Computed values

Formula	Space group	Case	Theory	Remark	Result
amorphous InGaZnO₄ cooled from the melt at 270 K/ps	-	Ga atom (bonded to 5 O at 1.89 to 2.09 Å), defect-free, quenched sample 4	r2SCAN with semicore states	such values missed their lab check; a learned potential made the glass	⁷¹Ga QCC (C_Q) 17.3 MHz
SrTiO₃ perovskite (2 Nd_Sr + 1 Sr vacancy per 4 f.u.)	-	lowest arrangement found, stress-free, space group Cm, pseudocubic axes a ≤ b ≤ c, single domain at 0 K and fixed strain	r2SCAN+rVV10 with PBEsol's Born charges and ε∞	this method missed its lab check; a very soft mode makes the permittivity uncertain along one axis; functionals disagree over twofold along one direction; the cell is polar, so this may be a frozen ferroelectric's response; omits the quantum motion that keeps real SrTiO3 non-polar	average total (electronic + ionic) dielectric constant 185; static dielectric constant along a 328; zero-frequency dielectric constant for E ∥ b 106; zero-frequency relative permittivity for E ∥ c 122
initially bare α-MoO3(010), after replacing 1.5 O per nm² by 2 F each	-	reaction O(surface) + 2 HF(g) → 2 F(surface) + H2O(g), 1.29 nm² cell	RPBE//r2SCAN+rVV10	not checked against measurements; the slab may be too thin	mean energy change of the reaction on going from zero to this coverage -0.10 eV; mean reaction energy between 0.8 nm⁻² and this coverage -0.34 eV
the gas-phase dissociative ionization e⁻ + nBuNH2 → CH3CH2CH2CH2NH⁺ (rearranged) + H + 2 e⁻	-	parent molecule: butylamine	B2GP-PLYP-D3(BJ)//ωB97X-D3(BJ)	this method's mean absolute error is over its lab check's limit	thermochemical threshold Eth(0 K) 9.26 eV
Si-doped polar orthorhombic ZrO₂ (Pca2₁) with Si on 6.25% of cation sites	-	(001) film at -3% biaxial strain, one quasi-random Zr30Si2O64 cell, uniform polarization reversal through the tetragonal structure	HSE06 on r2SCAN+rVV10 geometries	not checked against measurements; the tetragonal structure is distorted	ferroelectric switching energy barrier 62.0 meV per formula unit
Al-doped rutile TiO₂ with 2 Al replacing Ti and 2 interstitial H per 8 formula units	-	lowest arrangement found, stress-free, space group P1, the ideal rutile cell's axes a ≤ b	PBEsol	the same calculation in PBEsol on the r2SCAN+rVV10 structure missed its lab check	a-axis high-frequency permittivity ε∞ 5.59; electronic dielectric constant ε∞ along b 5.69; optical dielectric constant along the c axis 6.67
displacement of 4 H₂O from [Cu(H₂O)₆]²⁺(aq) by C₇H₃NO₄²⁻(aq) to form [Cu(C₇H₃NO₄)(H₂O)₂](aq)	-	ligand, in any protonation state: dipicolinate	ωB97M-V/C-PCM//B3LYP-D4 with no outer waters	the same calculation in ωB97M-V/SMD missed its lab check	base-10 logarithm of the binding constant K at 25 °C 32.6
4H-SiC	P63mc	interstitial Rh, net spin 1 μB at charge +2 and 2 μB at charge +1	HSE06	the spin is unsure; such values missed their lab check	PL FWHM (0 K, electron capture, initial charge +2) 0.36 eV
non-crystalline In-Ga oxide of metal composition In:Ga = 2:1	-	O atom (bonded to 2 In and 1 Ga; to 2 In and 2 Ga without the defect; 2.08 Å from the defect) at an O vacancy holding one H (charge -1; as H on metal; the missing O was bonded to 2 In and 1 Ga; nearest metals In at 1.4 Å, In at 1.9 Å, Ga at 2.2 Å, In at 3.4 Å and In at 3.4 Å)	HSE06 on r2SCAN geometries	such values missed their lab check; a learned potential made the glass; metals trap two of the electrons, and in HSE06 such forms are almost never as stable as charge +1	C_Q (e²qQ/h) of ¹⁷O 4.78 MHz
Si(100)(2×1) with 0.5 ML OH and 0.5 ML H paired on each dimer, with OH confined to one side of the row	-	C atom (bonded to 3 H and N; one of 8 alike) of intact adsorbed Zr(NMe2)4, coverage 0.85 per nm²	HSE06 ΔSCF on r2SCAN+rVV10 geometries	its lab check passed, but had no case like this; at best metastable, as a reacted form is lower	C 1s core-electron binding energy (CEBE) from the adsorbate-free substrate's vacuum level on a scale anchored to one measured line 289.61 eV
tetragonal CuInPt₂	P4/mmm, no. 123	-	TASK	not checked against measurements	SF, summed over both spins 20.8 Å⁻²; vF (Fermi-surface average) 9.03 ×10⁵ m/s; electronic density of states at the Fermi energy, N(EF) 0.247 states/(eV atom)
gas-phase reaction PBr3 + H2O → PBr2(OH) + HBr	-	-	PBE0-D3(BJ)	-	magnitude of the imaginary vibrational frequency at the first-order saddle point 339 1/cm; transition-state O-H bond length (bond being broken) 1.060 Å; transition-state P-Br bond length (bond being broken) 3.192 Å; transition-state Br-H bond length (bond being formed) 1.859 Å; transition-state P-O bond length (bond being formed) 2.000 Å